Computed values

With LAK on r2SCAN geometries, we obtain for an O atom (bonded to 3 In and 1 Ga; 2.63 Å from the defect) at an O vacancy (charge +2; the missing O was bonded to 3 In and 1 Ga; nearest metals In at 2.2 Å, In at 2.3 Å, Ga at 2.4 Å, In at 2.5 Å and In at 3.3 Å) in amorphous oxide with a metal composition of In:Ga:Zn = 2:1:1 (remark: such values missed their lab check; a learned potential made the glass) a nuclear quadrupole coupling constant C_Q of ¹⁷O of -2.75 MHz.
Calculations on an O atom (bonded to 3 In and 1 Ga; 3.62 Å from the defect) at interstitial H (charge +1; as a hydroxyl; nearest metals In at 2.4 Å, In at 2.4 Å, In at 2.7 Å, Ga at 2.7 Å and Ga at 2.9 Å) in amorphous In-Ga-O with In:Ga = 2:1 with LAK on r2SCAN geometries (remark: such values missed their lab check; a learned potential made the glass) yield a nuclear quadrupole coupling constant C_Q of ¹⁷O of -3.22 MHz.
Calculations on an O atom (bonded to 1 In, 1 Ga and 1 Zn at 1.78 to 2.09 Å) in amorphous oxide with a metal composition of In:Ga:Zn = 1:4:1 (quenched structure 5, no defects) with LAK on r2SCAN geometries (remark: such values missed their lab check; a learned potential made the glass) yield a nuclear quadrupole coupling constant C_Q of ¹⁷O of -4.25 MHz.
With LAK on r2SCAN geometries, we obtain for an O atom (bonded to 4 In; 3.24 Å from the defect) at an O vacancy holding one H (charge -1; as H on metal; the missing O was bonded to 4 In; nearest metals In at 1.9 Å, In at 2.2 Å, In at 2.4 Å, In at 2.4 Å and In at 3.4 Å) in amorphous In2O3 (remark: such values missed their lab check; a learned potential made the glass; it may ionize in a larger cell; metals trap two of the electrons, and in HSE06 such forms are almost never as stable as charge +1; includes a lasting rearrangement of the glass) a nuclear quadrupole coupling constant C_Q of ¹⁷O of 1.69 MHz.
Calculations on an O atom (bonded to 4 In; 3.88 Å from the defect) at an O vacancy holding two H (charge 0; as two H on metals; the missing O was bonded to 3 In and 1 Zn; nearest metals In at 2.0 Å, In at 2.1 Å, In at 2.4 Å, Zn at 2.7 Å and In at 3.3 Å) in amorphous In-Zn-O with In:Zn = 2:1 with r2SCAN meta-GGA (remark: such values missed their lab check; a learned potential made the glass; the sign means little, as η is near 1) yield a nuclear quadrupole coupling constant C_Q of ¹⁷O of -1.26 MHz and a η (EFG) of 0.98.
With LAK on r2SCAN geometries, we obtain for an O atom (bonded to 1 Ga and 2 Zn; 3.64 Å from the defect) at interstitial H (charge -1; as a hydroxyl; nearest metals Zn at 2.3 Å, Zn at 2.4 Å, In at 3.0 Å, Ga at 3.0 Å and In at 3.0 Å) in amorphous InGaZnO₄ generated with a cooling rate of 270 K/ps (remark: such values missed their lab check; a learned potential made the glass; metals trap two of the electrons, and in HSE06 such forms are almost never as stable as charge +1) a nuclear quadrupole coupling constant C_Q of ¹⁷O of 4.77 MHz.
With r2SCAN meta-GGA, we obtain for an O atom (bonded to 4 In; to 3 In without the defect; 3.36 Å from the defect) at an O vacancy (charge 0; the missing O was bonded to 2 In, 1 Ga and 1 Zn; nearest metals In at 1.9 Å, Ga at 2.2 Å, Zn at 2.4 Å, In at 2.8 Å and Ga at 3.5 Å) in amorphous oxide with a metal composition of In:Ga:Zn = 2:3:1 (remark: such values missed their lab check; a learned potential made the glass) a nuclear quadrupole coupling constant C_Q of ¹⁷O of 2.19 MHz and a η (EFG) of 0.81.
Calculations on an O atom (bonded to 2 In and 2 Zn at 1.95 to 2.16 Å) in amorphous In-Zn-O with In:Zn = 1:2 (quenched structure 5, no defects) with LAK on r2SCAN geometries (remark: such values missed their lab check; a learned potential made the glass) yield a nuclear quadrupole coupling constant C_Q of ¹⁷O of 2.19 MHz.
With r2SCAN meta-GGA, we obtain for an O atom (bonded to 3 Ga; 3.03 Å from the defect) at an O vacancy (charge +2; the missing O was bonded to 3 Ga; nearest metals Ga at 2.0 Å, Ga at 2.1 Å, Ga at 2.7 Å, Ga at 2.9 Å and Ga at 3.3 Å) in amorphous Ga-Zn-O with Ga:Zn = 5:1 (remark: such values missed their lab check; a learned potential made the glass; includes a lasting rearrangement of the glass) a nuclear quadrupole coupling constant C_Q of ¹⁷O of 5.14 MHz and a η (EFG) of 0.42.
With LAK on r2SCAN geometries, we obtain for an O atom (bonded to 3 In and 1 Ga; 3.98 Å from the defect) at interstitial H (charge +1; as a hydroxyl; nearest metals Zn at 2.4 Å, Zn at 2.5 Å, Zn at 2.5 Å, In at 2.6 Å and In at 3.0 Å) in amorphous oxide with a metal composition of In:Ga:Zn = 2:1:2 (remark: such values missed their lab check; a learned potential made the glass; includes a lasting rearrangement of the glass) a nuclear quadrupole coupling constant C_Q of ¹⁷O of 2.81 MHz.
With r2SCAN meta-GGA, we obtain for an O atom (bonded to 1 In and 2 Ga; 2.79 Å from the defect) at interstitial H (charge -1; as a hydroxyl; nearest metals Ga at 2.4 Å, Zn at 2.5 Å, In at 2.6 Å, Zn at 2.8 Å and Zn at 2.8 Å) in amorphous oxide with a metal composition of In:Ga:Zn = 1:3:2 (remark: such values missed their lab check; a learned potential made the glass; metals trap two of the electrons, and in HSE06 such forms are almost never as stable as charge +1) a nuclear quadrupole coupling constant C_Q of ¹⁷O of 5.17 MHz and a η (EFG) of 0.40.
Calculations on an O atom (bonded to 1 In and 2 Ga; 2.99 Å from the defect) at an O vacancy with one H 2.9 Å away (charge -1; as H on metal; the missing O was bonded to 4 Ga; the metals nearest to the vacant site are Ga at 1.4 Å, Ga at 1.5 Å, Ga at 2.4 Å, Ga at 3.5 Å and Ga at 3.8 Å) in amorphous In-Ga-O with In:Ga = 1:5 with LAK on r2SCAN geometries (remark: such values missed their lab check; a learned potential made the glass; metals trap two of the electrons, and in HSE06 such forms are almost never as stable as charge +1) yield a nuclear quadrupole coupling constant C_Q of ¹⁷O of 5.76 MHz.
Calculations on an O atom (neighbours Ga at 1.92 Å (which has 5 O), Ga at 1.94 Å (3 O), Zn at 2.02 Å (4 O), Zn at 2.05 Å (4 O); 2.94 Å from the defect) at an O vacancy holding one H (charge +1; as H on metal; the missing O was bonded to 2 Ga and 2 Zn; nearest metals Ga at 2.2 Å, Zn at 2.4 Å, Ga at 2.4 Å, Zn at 2.6 Å and Ga at 3.5 Å) in amorphous Ga-Zn-O with Ga:Zn = 2:1 with LAK on r2SCAN geometries (remark: such values missed their lab check; a learned potential made the glass) yield a nuclear quadrupole coupling constant C_Q of ¹⁷O of -2.80 MHz and a η (EFG) of 0.40.
Calculations on an O atom (of a hydroxyl; neighbours In at 2.14 Å (which has 6 O), In at 2.24 Å (6 O); H at 0.982 Å; 0.98 Å from the defect) at interstitial H (charge -1; as a hydroxyl; nearest metals In at 2.6 Å, In at 2.6 Å, In at 2.7 Å, In at 2.7 Å and In at 3.1 Å) in amorphous In-Ga-O with In:Ga = 3:1 with HSE06 on r2SCAN geometries (remark: such values missed their lab check; a learned potential made the glass; metals trap two of the electrons, and in HSE06 such forms are almost never as stable as charge +1; includes a lasting rearrangement of the glass) yield a nuclear quadrupole coupling constant C_Q of ¹⁷O of 6.11 MHz and a η (EFG) of 0.66.
With LAK on r2SCAN geometries, we obtain for an O atom (neighbours Ga at 1.82 Å (which has 4 O), Ga at 1.86 Å (4 O), In at 2.42 Å (5 O); 2.65 Å from the defect) at an O vacancy holding one H (charge -1; as H on metal; the missing O was bonded to 2 In, 1 Ga and 1 Zn; nearest metals Zn at 1.9 Å, In at 2.3 Å, In at 2.3 Å, Ga at 2.5 Å and In at 3.4 Å) in amorphous In-Ga-Zn oxide (In:Ga:Zn = 1:2:1) (remark: such values missed their lab check; a learned potential made the glass; it may ionize in a larger cell; metals trap two of the electrons, and in HSE06 such forms are almost never as stable as charge +1) a nuclear quadrupole coupling constant C_Q of ¹⁷O of 5.08 MHz and a η (EFG) of 0.57.
Calculations on an O atom (bonded to 4 Zn; 3.33 Å from the defect) at an O vacancy with one H 2.7 Å away (charge -1; as H on metal; the missing O was bonded to 4 Zn; the metals nearest to the vacant site are Zn at 1.6 Å, Zn at 1.7 Å, Zn at 1.7 Å, Zn at 2.8 Å and Zn at 3.1 Å) in amorphous In-Zn oxide (In:Zn = 1:5) with HSE06 on r2SCAN geometries (remark: such values missed their lab check; a learned potential made the glass; metals trap two of the electrons, and in HSE06 such forms are almost never as stable as charge +1) yield a nuclear quadrupole coupling constant C_Q of ¹⁷O of 0.63 MHz.